Calculated properties

formula & symmetry & system & theory & remark & result \\
\hline
monoclinic Mg3Cd2Zn3Se8 & Pm & aluminum substituting for zinc (site 2 of 3), 1 out of 6 & N12 & doubtful: it includes the strain energy of another functional's geometry & substitution energy 1.11 eV \\
tetragonal TiIrCo2 & P4/mmm & zirconium substituting for titanium, 1 out of 8 & HSE06 & - & density of states within about 0.4 eV of the Fermi level 0.520 states/eV per atom \\